Calculated properties

Fe7O12Zn2 (I4_1/amd) / r2SCAN+U / bulk modulus: 182 GPa
PtRh4Ti5 (P4/mmm) / r²SCAN / bulk modulus: 195 GPa
Ga3Ni2Y (P6/mmm) / r²SCAN / bulk modulus: 127 GPa
CoPd2Pt5 (I4/mmm) / r²SCAN / bulk modulus: 234 GPa